DFT-LDA predicts that Cs2RbRhO6 (Fm-3m) has a ΔHf of -1.12 eV/atom. GAM predicts that monoclinic Cu4SnSiS6 (Cm) (remark: doubtful: it includes the strain energy of another functional's geometry) has a ΔHf of -0.25 eV/atom. r2SCAN+D3(BJ) gives Ti6PdSn (P-3) a ΔHf of -0.38 eV/atom. HSE predicts that trigonal strontium niobium iron oxide (Sr3NbFe2O9) (P-3m1) (remark: doubtful: it includes the strain energy of another functional's geometry) has a ΔHf of -2.48 eV/atom. optPBE-vdW gives CoPt2 (I41/amd) (spins ferromagnetic) (remark: doubtful: it includes the strain energy of another functional's geometry) a ΔHf of -0.07 eV/atom. PET-OMat-S (machine-learned potential) predicts that cubic Pd6BBi2 (Fm-3m) has a ΔHf of -0.25 eV/atom. RPA@r2SCAN predicts that VGaO3 (R3c) has a ΔHf of -2.26 eV/atom. SCAN predicts that tetragonal scandium gallium aluminum nitride (ScGa2AlN4) (I-4) (remark: doubtful: it includes the strain energy of another functional's geometry) has a ΔHf of -1.09 eV/atom.